| crystal | space group | functional | resistivity times mean free path along worst axis [×10⁻¹⁶ Ω m²] |
|---|---|---|---|
| Ta₃Nb₂Au₂ | P1̄, No. 2 | r2SCAN | 15.9 |